amorphous HfO2 with 6.7 OH per nm², F atom (in C5HF6O2; bonded to C; one of 6 alike) of reacted hexafluoroacetylacetone (enol) (split into C5HF6O2 (on Hf) and H (on O)), coverage 0.84 per nm²; r2SCAN on r2SCAN+rVV10 geometries (remark: one small patch, and a learned potential made the glass; other products may be lower); initial-state Bader charge of F (no core hole) -0.67 e; Bader atomic charge q(F) in the core-hole final state, hole charge counted 0.06 e; gain in QTAIM electron population of the adsorbate due to the core hole (exaggerates the charge transfer) 0.07; initial-state ΔBE(F 1s) range across like atoms (max − min) 0.51 eV
α-cristobalite SiO2(101) with 4.9 Si-CH3 per nm², F atom (bonded to Si of the surface) of reacted F2 (split into CH3F (with CH3 from the slab, with no bond to the surface) and F (on Si)), coverage 0.61 per nm²; r2SCAN on r2SCAN+rVV10 geometries (remark: other products may be lower); initial-state Bader charge of F (no core hole) -0.85 e; Bader atomic charge q(F) in the core-hole final state, hole charge counted -0.02 e; gain in QTAIM electron population of the adsorbate due to the core hole (exaggerates the charge transfer) 0.13
α-Al2O3 (0001) (hydroxylated, bridging OH: 15.3 nm⁻²), F atom (in F4P; bonded to P; F-P 1.55 Å; one of 2 alike) of reacted PF5 (split into F4HOP (with OH from the slab, with no bond to the surface) and F (on Al)), at a coverage of 0.73/nm²; r2SCAN on r2SCAN+rVV10 geometries (remark: other products may be lower); initial-state Bader charge of F (no core hole) -0.79 e; Bader atomic charge q(F) in the core-hole final state, hole charge counted 0.01 e; gain in QTAIM electron population of the adsorbate due to the core hole (exaggerates the charge transfer) 0.14
bare Ir(111), F atom (bonded to Ir of the surface; one of 3 alike) of reacted SF6 (split into F3S (on Ir) and 3 × F (on Ir)), coverage 0.98 per nm²; r2SCAN on r2SCAN+rVV10 geometries (remark: other products may be lower); initial-state Bader charge of F (no core hole) -0.61 e; Bader atomic charge q(F) in the core-hole final state, hole charge counted -0.01 e; gain in QTAIM electron population of the adsorbate due to the core hole (exaggerates the charge transfer) 0.51
bare amorphous InGaZnO4, F atom (bonded to Mo, and to Ga of the surface) of intact adsorbed MoF6, coverage 0.86 per nm²; r2SCAN on r2SCAN+rVV10 geometries (remark: one small patch, and a learned potential made the glass; partly dissociated, with a bond stretched by over 18%; a bond of the surface opens); initial-state Bader charge of F (no core hole) -0.71 e; Bader atomic charge q(F) in the core-hole final state, hole charge counted 0.00 e; gain in QTAIM electron population of the adsorbate due to the core hole (exaggerates the charge transfer) 0.21